Compound; Case; Theory; Remark; Result
aminated monoclinic HfO2(001), with 3.8 bridging NH2 and 3.8 bridging OH per nm²; "Cl atom (bonded to B; accepting an H bond from N; one of 2 alike) of intact adsorbed BCl3, coverage 0.95 per nm²"; HSE06 ΔSCF on r2SCAN+rVV10 geometries; "not checked against measurements; the surface is metastable, as it has a lower form"; core-level Cl 2p3/2 binding-energy shift (relative to Cl bonded to B in gaseous BCl3) -3.39 eV
pristine GaN(10-10); "Cl atom (in Cl2HSi; bonded to Si, and to Ga of the surface) of reacted SiHCl3 (split into Cl2HSi (on Ga and N) and Cl (on Ga)), surface coverage 1.01 nm⁻²"; PBEsol ΔSCF on r2SCAN+rVV10 geometries; "not checked against measurements; other products may be lower"; core-level Cl 2p3/2 binding-energy shift (relative to Cl bonded to Si in gaseous SiHCl3) -1.33 eV
SiO2 (amorphous, 4.1 surface OH per nm²); "Cl atom (in Cl2Ta; bonded to Ta; accepting an H bond from O) of the adsorbed product of the step O-H* + (O)2TaCl3* → (O)3TaCl2* + HCl (earlier: TaCl5 binds at O-H and loses Cl as HCl, then the grafted group loses Cl as HCl to another O-H), surface coverage 0.69 nm⁻²"; r2SCAN ΔSCF on r2SCAN+rVV10 geometries; "not checked against measurements; one small patch, and a learned potential made the glass; the surface is metastable, as it has a lower form; the product may have lower forms"; "core-level Cl 2p3/2 binding-energy shift (relative to Cl bonded to Ta in gaseous TaCl5, a mean over 5 such atoms) -1.01 eV; initial-state part of the Cl 2p3/2 shift (relative to Cl bonded to Ta in gaseous TaCl5, a mean over 5 such atoms) -0.61 eV; final-state (screening) part of the Cl 2p3/2 shift (relative to Cl bonded to Ta in gaseous TaCl5, a mean over 5 such atoms) -0.40 eV"
bare (10-10)-oriented β-Si3N4 surface; "Cl atom (bonded to Hf, and to Si of the surface; one of 2 alike) of intact adsorbed HfCl4, surface coverage 0.76 nm⁻²"; HSE06 ΔSCF on r2SCAN+rVV10 geometries; "not checked against measurements; partly dissociated, with a bond stretched by over 18%; at best metastable, as a reacted form is lower"; core-level Cl 2p3/2 binding-energy shift (relative to Cl bonded to Hf in gaseous HfCl4) 0.09 eV
bare (100)-oriented silicon surface with asymmetric dimers in a primitive (2×2) pattern; "Cl atom (in Cl2Nb; bonded to Nb; one of 2 alike) of reacted NbCl5 (split into Cl2Nb (on Si) and 3 × Cl (on Si)), surface coverage 0.85 nm⁻²"; PBEsol ΔSCF on r2SCAN+rVV10 geometries; "not checked against measurements; other products may be lower; less sure, as electrons probably drifted into a level that the hole pulls down"; core-level Cl 2p3/2 binding-energy shift (relative to Cl bonded to Nb in gaseous NbCl5, a mean over 5 such atoms) -2.06 eV
bare Al(111); "Cl atom (in BCl2; bonded to B) of the adsorbed product of the step BCl3 → BCl2* + Cl*, coverage 0.91 per nm²"; r2SCAN ΔSCF on r2SCAN+rVV10 geometries; "not checked against measurements; the product may have lower forms"; "core-level Cl 2p3/2 binding-energy shift (relative to Cl bonded to B in gaseous BCl3, after adding the adsorbate-free surface's work function) -3.90 eV; initial-state part of the Cl 2p3/2 shift (relative to Cl bonded to B in gaseous BCl3, after adding the adsorbate-free surface's work function) -1.01 eV; final-state (screening) part of the Cl 2p3/2 shift (relative to Cl bonded to B in gaseous BCl3, after adding the adsorbate-free surface's work function) -2.89 eV"
bare Si0.5Ge0.5(100), with buckled dimers (p(2×2)); "Cl atom (bonded to Hf, and to Si of the surface; one of 2 alike) of intact adsorbed HfCl4, coverage 0.82 per nm²"; PBEsol ΔSCF on r2SCAN+rVV10 geometries; "not checked against measurements; one random arrangement of the alloy"; core-level Cl 2p3/2 binding-energy shift (relative to Cl bonded to Hf in gaseous HfCl4) -1.51 eV
pristine CoSi2(111) terminated by a complete Si–Co–Si triple layer; Cl atom (bonded to Si and Co of the surface) of reacted WOCl4 (split into Cl2OW (on Co and Si), Cl (on Si) and Cl (on Co and Si)), surface coverage 0.91 nm⁻²; r2SCAN ΔSCF on r2SCAN+rVV10 geometries; "not checked against measurements; other products may be lower"; "core-level Cl 2p3/2 binding-energy shift (relative to Cl bonded to W in gaseous WOCl4, after adding the adsorbate-free surface's work function) -2.02 eV; initial-state part of the Cl 2p3/2 shift (relative to Cl bonded to W in gaseous WOCl4, after adding the adsorbate-free surface's work function) 0.48 eV; final-state (screening) part of the Cl 2p3/2 shift (relative to Cl bonded to W in gaseous WOCl4, after adding the adsorbate-free surface's work function) -2.50 eV"